Calculations on C5H8Te3 (C2/c) with LDA yield an electron effective mass of 0.97 m_e. With HSE06, we obtain for tetragonal CsBe$_{4}$As$_{3}$ (P4/mmm) ([001] axis strained uniaxially by -3%) an electron effective mass of 0.33 m_e. Calculations on monoclinic C$_{5}$H$_{4}$Cl$_{2}$OS$_{2}$ (C2/c) with HSE06+D3(BJ) yield an electron effective mass of 1.34 m_e. Calculations on monoclinic MgCd$_{2}$Te$_{3}$ (Cc) ([010] axis strained uniaxially by +0.5%) with PBEsol yield an electron effective mass of 0.10 m_e. With HSE06, we obtain for BaTl2Se2O8 (R-3m) (+5.4% shear strain between [0001] and [11-20]) (remark: doubtful: the k-points may have missed a band edge, or a crossing of bands) an electron effective mass of 0.93 m_e. With PBEsol, we obtain for orthorhombic ordered MgS$_{0.25}$Se$_{0.5}$Te$_{0.25}$ (C222) an electron effective mass of 0.20 m_e. Calculations on monoclinic Pb$_{4}$H$_{8}$N$_{2}$S$_{2}$ (C2/c) (with the lattice vectors of Sn$_{4}$H$_{8}$N$_{2}$S$_{2}$) with r2SCAN+rVV10 yield an electron effective mass of 0.58 m_e. Calculations on tetragonal ordered CdS$_{0.5}$Se$_{0.25}$Te$_{0.25}$ (I$\bar{4}$2m) with r²SCAN yield an electron effective mass of 0.11 m_e. Calculations on C4H8N2S4 (C2/m) with rVV10 (remark: doubtful) yield an electron effective mass of 1.40 m_e. With r2SCAN+D3(BJ), we obtain for monoclinic C$_{6}$H$_{9}$N$_{3}$S$_{2}$ (P2$_{1}$) (at 1 gigapascals) (remark: doubtful) an electron effective mass of 2.21 m_e. With r2SCAN+D3(BJ), we obtain for hexagonal W$_{2}$MoSe$_{6}$ (P$\bar{6}$m2) (remark: doubtful) an electron effective mass of 0.60 m_e. Calculations on cubic Cs$_{2}$SnF$_{6}$ (Fm$\bar{3}$m) with PBEsol yield an electron effective mass of 0.70 m_e. With GLLB-SC, we obtain for monoclinic GeSi$_{13}$ (Cm) (at 1.5 gigapascals) (remark: doubtful) an electron effective mass of 0.27 m_e. With LDA, we obtain for Al2SeS (Cm) an electron effective mass of 0.45 m_e. With WC, we obtain for cubic InBr (Pm$\bar{3}$m) an electron effective mass of 0.16 m_e. Calculations on monoclinic ordered As$_{2}$Te$_{1.5}$S$_{1.5}$ (Cm) with r2SCAN+D4 (remark: doubtful) yield an electron effective mass of 0.28 m_e. Calculations on triclinic CH$_{8}$N$_{4}$O$_{4}$S (P$\bar{1}$) (at 0.5 gigapascals) with HSE06+D3(BJ) yield an electron effective mass of 5.13 m_e. With AK13, we obtain for monoclinic MgLi$_{2}$SiS$_{2}$Se$_{2}$ (Pm) (ordering with Pm symmetry, 58% of pairs unlike) (remark: doubtful) an electron effective mass of 0.91 m_e. Calculations on Ge2SeTe (Pmn21) (+2.4% biaxial strain in the (010) plane) with r2SCAN+rVV10 yield an electron effective mass of 0.25 m_e. Calculations on C2H6Br5SeTa (Cmc21) with rVV10 (remark: doubtful) yield an electron effective mass of 3.84 m_e. Calculations on monoclinic C$_{2}$I$_{4}$O$_{2}$Pt$_{2}$ (C2/c) (-1.5% equibiaxial strain in (001)) with HSE06+D3(BJ) yield an electron effective mass of 1.69 m_e. Calculations on rhombohedral HgGa$_{4}$As$_{4}$Se (R3m) with SCAN (remark: doubtful: the gap is so narrow that the bands may be inverted) yield an electron effective mass of 0.02 m_e. With HSE06+D3, we obtain for C8H6S2 (P21/c) (+1.5% uniaxial strain along [001]) an electron effective mass of 2.62 m_e. With PBEsol, we obtain for tetragonal Sr$_{2}$Y$_{2}$O$_{5}$ (P4/mmm) an electron effective mass of 0.37 m_e. Calculations on C6H8FNTe2 (P41) with rVV10 (remark: doubtful) yield an electron effective mass of 1.60 m_e. With r²SCAN, we obtain for CsBrF2 (R-3m) an electron effective mass of 1.27 m_e. With MGGAC, we obtain for Ga8P7As (Fmm2) (remark: doubtful) an electron effective mass of 0.39 m_e. Calculations on orthorhombic Lu$_{2}$Cu$_{2}$SrPbS$_{6}$ (Amm2) ([100] axis strained uniaxially by -1.5%) with HISS (remark: doubtful) yield an electron effective mass of 0.60 m_e. With N12, we obtain for monoclinic Pb$_{3}$Zn$_{3}$SeTe$_{5}$ (Cm) an electron effective mass of 0.26 m_e. With HISS, we obtain for monoclinic PbBi$_{2}$O$_{4}$ (C2/m) (remark: doubtful) an electron effective mass of 0.60 m_e. Calculations on triclinic ordered AgZnAl$_{0.5}$Ga$_{0.5}$Se$_{3}$ (P1) ([010] axis strained uniaxially by -1.5%) with PBEsol (remark: doubtful: the gap is so narrow that the bands may be inverted) yield an electron effective mass of 0.07 m_e. Calculations on beta-GaS (P63/mmc) (-1.5% uniaxial strain along [11-20]) with r2SCAN+D4 yield an electron effective mass of 0.48 m_e.